Formula	Space group	Method	Result
LaMg2Al	Cmcm	r2SCAN meta-GGA	La 5d orbital occupancy per atom 2.6; La 5d-band center vs. EF (occupied states) -1.60 eV; La 4f orbital occupancy per atom 0.1; La 4f-band center vs. EF (occupied states) -1.12 eV; Al 3p orbital occupancy per atom 3.1; Al 3p-band center vs. EF (occupied states) -1.79 eV
Sr2NiSn6	Amm2	r2SCAN meta-GGA	Ni 3d orbital occupancy per atom 9.0; Ni 3d-band center vs. EF (occupied states) -1.70 eV; Sn 5s orbital occupancy per atom 1.5; Sn 5s-band center vs. EF (occupied states) -7.13 eV; Sn 5p orbital occupancy per atom 2.9; Sn 5p-band center vs. EF (occupied states) -2.39 eV
Sc6MnCo2	Immm	r2SCAN meta-GGA	Sc 3d orbital occupancy per atom 1.9; Sc 3d-band center vs. EF (occupied states) -1.38 eV; Mn 3d orbital occupancy per atom 5.5; Mn 3d-band center vs. EF (occupied states) -3.37 eV; Co 3d orbital occupancy per atom 8.0; Co 3d-band center vs. EF (occupied states) -1.88 eV
Mn2Pt8P	P4/mmm	r2SCAN meta-GGA	Mn 3d orbital occupancy per atom 5.5; Mn 3d-band center vs. EF (occupied states) -2.87 eV; Pt 5d orbital occupancy per atom 9.0; Pt 5d-band center vs. EF (occupied states) -3.51 eV; P 3p orbital occupancy per atom 3.5; P 3p-band center vs. EF (occupied states) -6.34 eV
CsV2TeO8	P-3	r2SCAN meta-GGA	Te 5p orbital occupancy per atom 1.3; Te 5p-band center vs. EF (occupied states) -7.80 eV; O 2p orbital occupancy per atom 4.8; O 2p-band center vs. EF (occupied states) -4.42 eV
La3CuAu2In3	P-62m	r2SCAN meta-GGA	La 5d orbital occupancy per atom 2.2; La 5d-band center vs. EF (occupied states) -2.42 eV; La 4f orbital occupancy per atom 0.2; La 4f-band center vs. EF (occupied states) -1.87 eV; Cu 3d orbital occupancy per atom 9.7; Cu 3d-band center vs. EF (occupied states) -3.15 eV
Tl2CeNp2Se6	C2/m	r2SCAN+rVV10	Np 6d orbital occupancy per atom 2.1; Np 5f orbital occupancy per atom 4.1; band center ε_5f − E_VBM of occupied Np states -0.68 eV; Se 4p orbital occupancy per atom 4.5; band center ε_4p − E_VBM of occupied Se states -2.44 eV
Y8Ge5P	I-4	r2SCAN meta-GGA	Y 4d orbital occupancy per atom 2.0; Y 4d-band center vs. EF (occupied states) -2.55 eV; Ge 4s orbital occupancy per atom 1.4; Ge 4s-band center vs. EF (occupied states) -8.49 eV; Ge 4p orbital occupancy per atom 3.2; Ge 4p-band center vs. EF (occupied states) -2.21 eV
MnCo2Pt9	P4/mmm	r2SCAN meta-GGA	Mn 3d orbital occupancy per atom 5.5; Mn 3d-band center vs. EF (occupied states) -2.89 eV; Co 3d orbital occupancy per atom 7.5; Co 3d-band center vs. EF (occupied states) -2.78 eV; Pt 5d orbital occupancy per atom 9.0; Pt 5d-band center vs. EF (occupied states) -3.57 eV
Ni2CrTe3	P21/m	r2SCAN+rVV10	Te 5p orbital occupancy per atom 4.3; Te 5p-band center vs. EF (occupied states) -3.43 eV
Mg5Tl2	Ibam	r2SCAN meta-GGA	Tl 6s orbital occupancy per atom 1.7; Tl 6s-band center vs. EF (occupied states) -7.21 eV; Tl 6p orbital occupancy per atom 3.9; Tl 6p-band center vs. EF (occupied states) -2.43 eV
Y2PtGeSi	C2/m	r2SCAN meta-GGA	Y 4d orbital occupancy per atom 2.1; Y 4d-band center vs. EF (occupied states) -2.63 eV; Pt 5d orbital occupancy per atom 8.9; Pt 5d-band center vs. EF (occupied states) -4.02 eV; Ge 4s orbital occupancy per atom 1.3; Ge 4s-band center vs. EF (occupied states) -8.99 eV
Sr3Ge5	Cmcm	r2SCAN meta-GGA	Ge 4s orbital occupancy per atom 1.6; Ge 4s-band center vs. EF (occupied states) -8.21 eV; Ge 4p orbital occupancy per atom 3.1; Ge 4p-band center vs. EF (occupied states) -2.80 eV
In2S3	C2/m	r2SCAN+rVV10	In 5s orbital occupancy per atom 0.9; band center ε_5s − E_VBM of occupied In states -6.37 eV; In 5p orbital occupancy per atom 1.5; S 3p orbital occupancy per atom 4.6; band center ε_3p − E_VBM of occupied S states -2.57 eV
Th2SbN2	I4/mmm	r2SCAN meta-GGA	Sb 5p orbital occupancy per atom 3.7; Sb 5p-band center vs. EF (occupied states) -1.45 eV; N 2p orbital occupancy per atom 3.8; N 2p-band center vs. EF (occupied states) -2.57 eV
HfNbBi	C2/m	r2SCAN meta-GGA	Hf 5d orbital occupancy per atom 2.9; Hf 5d-band center vs. EF (occupied states) -1.68 eV; Nb 4d orbital occupancy per atom 4.4; Nb 4d-band center vs. EF (occupied states) -1.62 eV; Bi 6s orbital occupancy per atom 1.7; Bi 6s-band center vs. EF (occupied states) -11.20 eV
RbLiAc2S4	Cmcm	r2SCAN+rVV10	Rb 4p orbital occupancy per atom 6.0; band center ε_4p − E_VBM of occupied Rb states -9.65 eV; Ac 6d orbital occupancy per atom 1.8; Ac 5f orbital occupancy per atom 0.5; band center ε_5f − E_VBM of occupied Ac states -1.82 eV; S 3p orbital occupancy per atom 4.8
TlGdZnSe3	Cmcm	r2SCAN+rVV10	Tl 6s orbital occupancy per atom 1.9; band center ε_6s − E_VBM of occupied Tl states -4.29 eV; Tl 6p orbital occupancy per atom 0.9; Gd 5d orbital occupancy per atom 1.9; Gd 4f orbital occupancy per atom 7.1; band center ε_4f − E_VBM of occupied Gd states -4.64 eV
La2Ni3ZnP4	P-4m2	r2SCAN meta-GGA	La 5d orbital occupancy per atom 2.4; La 4f orbital occupancy per atom 0.3; La 4f-band center vs. EF (occupied states) -2.27 eV; Ni 3d orbital occupancy per atom 8.9; Ni 3d-band center vs. EF (occupied states) -2.42 eV; Zn 3d orbital occupancy per atom 9.9
ZnAlF6	R-3	r2SCAN meta-GGA	Zn 3d orbital occupancy per atom 9.7; Zn 3d-band center vs. EF (occupied states) -3.90 eV; Al 3p orbital occupancy per atom 0.4; Al 3p-band center vs. EF (occupied states) -3.27 eV; F 2p orbital occupancy per atom 5.6; F 2p-band center vs. EF (occupied states) -2.04 eV
Ba2Cu2Si	R-3m	r2SCAN+rVV10	Ba 5p orbital occupancy per atom 6.0; Ba 5p-band center vs. EF (occupied states) -14.45 eV; Cu 3d orbital occupancy per atom 9.8; Cu 3d-band center vs. EF (occupied states) -3.63 eV; Si 3p orbital occupancy per atom 3.9; Si 3p-band center vs. EF (occupied states) -3.19 eV
Ta5NbC6	C2/m	r2SCAN meta-GGA	Ta 5d orbital occupancy per atom 3.7; Nb 4d orbital occupancy per atom 3.9; C 2p orbital occupancy per atom 3.4; C 2p-band center vs. EF (occupied states) -4.96 eV
InMo2O7F	P2/c	r2SCAN meta-GGA	O 2p orbital occupancy per atom 4.7; band center ε_2p − E_VBM of occupied O states -2.25 eV; F 2p orbital occupancy per atom 5.5; band center ε_2p − E_VBM of occupied F states -2.95 eV
WPt12Cu3	P4/mmm	r2SCAN meta-GGA	W 5d orbital occupancy per atom 4.8; W 5d-band center vs. EF (occupied states) -4.13 eV; Pt 5d orbital occupancy per atom 8.9; Pt 5d-band center vs. EF (occupied states) -3.65 eV; Cu 3d orbital occupancy per atom 9.7; Cu 3d-band center vs. EF (occupied states) -2.26 eV